We ran r2SCAN+rVV10 on a surface Ru atom (bonded to O and 9 Ru, and to Cl of the adsorbate; 1.1 Å below the adsorbate-free surface's top heavy atom; one of 2 alike) beside reacted SOCl2 (split into OS (on Ru) and 2 × Cl (on Ru)) on Ru(0001)-(2×2) with 0.25 ML of O in hcp sites (surface coverage 0.99 nm⁻²) (remark: other products may be lower) and found that its d_Ru-O is 2.04 Å, its smallest bonded Ru–Ru distance is 2.58 Å, its longest Ru–Ru bond length is 2.86 Å and its d(Ru–Cl_ads) is 2.50 Å.